Q: What does HSE06 hybrid DFT give for Sn2Ge2SeS2Te in Pm (remark: doubtful: it includes the strain energy of another functional's geometry)?
A: The formation energy referenced to the Pm phases of Sn2Ge2Se3Te and Sn2Ge2S3Te is 4.507 meV/atom.